Calculated properties

RhSi [Pnma], randomly placed Rh atoms on Si sites, 3.0 per 100 lattice sites, or 6% of the Si sites by DFT (PBEsol) (remark: a cell changed shape, which a film might not allow) -> shortest distance from Si to the nearest Si 2.58 Å, shortest distance from Si to the nearest Rh 2.27 Å, shortest distance from Rh to the nearest Rh 2.51 Å
prereaction complex for HF(g) + Si(OCH$_{3}$)(OSiH$_{3}$)$_{3}$(g) → CH$_{3}$OH(g) + SiF(OSiH$_{3}$)$_{3}$(g), singlet; second reactant: a molecular model of a methoxy group; surface modeled: silica by r2SCAN-D4//ωB97X-D3(BJ) (remark: not checked against measurements) -> enthalpy at 298 K relative to the separated reactants -36.8 kJ/mol
Ru(0001) (clean surface), reaction HfI4 → HfI3* + I* at a full inhibitor layer of ethanol (bound by EtOH → C2H5O* + ½ H2; 5.7 per nm²), 1.57 nm² cell, gas at 10 Pa by transition-state theory on rev-vdW-DF2//r2SCAN+rVV10 (remark: not checked against measurements; a product has no bond to the surface, and might desorb; from a constrained structure, not a true saddle; includes a rearrangement of the surface; other bonds change too; the inhibitors move aside, over an unknown barrier; the top may be a constrained point on the way into the layer; with estimated vibrations) -> log10 of the net rate per site in s⁻¹, ignoring competing reactions (150 °C) -11.0, log10 of the net rate per site in s⁻¹, ignoring competing reactions (250 °C) -9.0, log10 of the net rate per site in s⁻¹, ignoring competing reactions (350 °C) -7.7
isolated neutral Na–Ge atom pair, lowest electronic state found, relative to the separate atoms by scalar-relativistic Hartree-Fock (remark: not checked against measurements) -> interaction energy (1 Å apart) 57.66 eV, interaction energy (1.1 Å apart) 37.45 eV, interaction energy (1.2 Å apart) 25.33 eV, interaction energy (1.3 Å apart) 17.74 eV, interaction energy (1.4 Å apart) 12.75 eV, interaction energy (1.5 Å apart) 9.267 eV
polar orthorhombic (Pca21) ZrO2, (011) film at -3% biaxial strain by r2SCAN+rVV10 -> effective coordination number of Zr 6.8, mean bond length of Zr 2.127 Å, effective coordination number of O 3.4, mean bond length of O 2.126 Å
amorphous InGaZnO$_{4}$ generated with a cooling rate of 3 K/ps, O atom (bonded to 1 In, 2 Ga and 1 Zn; 2.73 Å from the defect) at an O vacancy (charge +2; the missing O was bonded to 2 Ga and 1 Zn; nearest metals Ga at 1.9 Å, Ga at 2.0 Å, Zn at 2.7 Å, Zn at 2.8 Å and Zn at 3.2 Å) by HSE06 on r2SCAN geometries (remark: such values missed their lab check; a learned potential made the glass) -> quadrupole coupling C_Q of ¹⁷O 2.37 MHz
complexation equilibrium [Hg(H$_{2}$O)$_{6}$]²⁺ + C$_{3}$H$_{2}$O$_{4}$²⁻ ⇌ [Hg(C$_{3}$H$_{3}$O$_{4}$)(OH)(H$_{2}$O)$_{2}$] + 3 H$_{2}$O in water, ligand, in any protonation state: malonate by ωB97M-V/C-PCM//B3LYP-D4 with no outer waters (remark: the same calculation in ωB97M-V/SMD missed its lab check) -> log10 of the binding constant at 25 °C 25.8
SiI$_{3}$OCH(CH$_{3}$)$_{2}$(ads) → SiI$_{2}$OCH(CH$_{3}$)$_{2}$(ads) + I(ads) on Si-terminated C54-phase TiSi$_{2}$(111) by RPBE//rev-vdW-DF2 (remark: the reactant is unbound in this method, so this means little) -> activation barrier from the adsorbed reactant 0.37 eV
gas-phase dissociation InMe3(PMe3) → InMe2(PMe3) + CH3 by B2GP-PLYP-D3(BJ)//ωB97X-D3(BJ) (remark: not checked against measurements) -> bond dissociation energy at 0 K 2.75 eV
CH$_{3}$NH$_{2}$_ads → CH$_{2}$NH$_{2}$_ads + H_ads on aluminum-terminated RuAl(100) by r2SCAN+rVV10//rev-vdW-DF2 (remark: not checked against measurements; the program warned about an electronic state) -> reaction energy (each species adsorbed separately) 0.27 eV
Mo(110) (clean surface), reaction SiMe2(NMe2)2 → C6H17N2Si* + H* (by C-H scission; SiMe2(NMe2)2 = bis(dimethylamino)dimethylsilane), 1.12 nm² cell by r2SCAN+rVV10 -> Bader charge of the reacting Mo atom at the transition state 0.18 e, Bader charge of the reacting C atom at the transition state -1.02 e, Bader charge of the reacting H atom at the transition state -0.17 e
w-Al$_{0.667}$Lu$_{0.333}$N with a 180° domain wall on (10$\bar{1}$0), the zigzag inversion boundary IDB*, one random arrangement of 216 sites by LDA on r2SCAN+rVV10 geometries (remark: not checked against measurements) -> wall energy 161 mJ/m², mean barrier for the wall to move one step, held flat 352 mJ/m²